| Formula | Method | Remark | 0 K thermochemical limit for the reaction [eV] |
|---|---|---|---|
| gas-phase ion-pair formation e⁻ + HfMe4 → HfMe3⁺ + CH3⁻ + e⁻ | r2SCAN-D4//ωB97X-D3(BJ) | not checked against measurements | 9.63 |